Computed values

We ran r2SCAN meta-GGA on Sr2Cd3O5 (Immm) (on the lattice of Sr2Zn3O5) (remark: without LO-TO splitting) and found that its highest optical phonon frequency at Γ is 806 1/cm.
We ran r2SCAN meta-GGA on Zn4CsP2As (P4/mmm) and found that its min. optical phonon freq. at Γ (imag. as negative) is 45.02 1/cm.
We ran DFT (PBEsol) on Al3Zr5HfN3 (Cm) and found that its computed band gap is 0.00 eV.
When AlRu2YSi (I4mm) is calculated with MACE-MPA-0 (machine-learned potential), the E_form is -0.72 eV/atom.
We ran DFT (PBEsol) on InLu3S (Pm-3m) (remark: without LO-TO splitting) and found that its highest optical phonon frequency at Γ is 431 1/cm.
We ran DFT-LDA on PtNb2Hf (P4_2/mmc) and found that its V/N is 17.3 Å^3/atom.
When BaLi2Se2 (I4/mmm) is calculated with PET-OMAD-S (machine-learned potential), the E_form is -1.55 eV/atom.
We ran WC on AlIrRuHf (F-43m) and found that its V/N is 15.2 Å^3/atom.
We ran DFT-LDA on rhombohedral barium titanate (R3m) (uniaxially strained by -0.8% along [1-100]) and found that its computed direct band gap is 2.502 eV. In experiments on unstrained BaTiO3 (P4mm), the smallest direct gap is 3.05 eV (298 K, optical absorption).
We ran r2SCAN meta-GGA on ZrPbAg2S2Se2 (C2) and found that its V/N is 26.2 Å^3/atom.
We ran PET-MAD-S 1.6 (machine-learned potential) on Al3Ga3P5As (P3m1) and found that its min. optical phonon freq. at Γ (imag. as negative) is 48.56 1/cm, its Tr(κL)/3 at 300 K is 43.73 W/(m·K), its κL perpendicular to c at 300 K is 49.69 W/(m·K), its lattice contribution to the c-axis thermal conductivity at 300 K is 31.84 W/(m·K) and its lattice thermal conductivity (κxx + κyy + κzz)/3 at 300 K with one isotope per element is 44.67 W/(m·K).
When FeIr4Ge3 (P4/mmm) is calculated with DFT (PBEsol) (remark: doubtful: the cell is unstable against strain in DFT), the elastic modulus C11 is 160.6 GPa, the elastic modulus C12 is 353.0 GPa, the elastic modulus C13 is 181.9 GPa, the elastic modulus C33 is 366.0 GPa and the elastic modulus C44 is 47.67 GPa.
We ran r2SCAN meta-GGA on Sn2Au2Ba (I4/mmm) (+3% shear, axes [110] and [001]) and found that its min. optical phonon freq. at Γ (imag. as negative) is 42.36 1/cm.
When AuPt (P4/nmm) is calculated with HSE06 hybrid DFT (remark: doubtful: it includes the strain energy of another functional's geometry), the E_form is 0.02 eV/atom.
When GaYO2S (P4mm) is calculated with RS-DDH, the computed band gap is 3.73 eV.
When Bi2BaO6 (P-31m) is calculated with MN12-L, the hole effective mass (harmonic mean over directions) is 2.419 mₑ.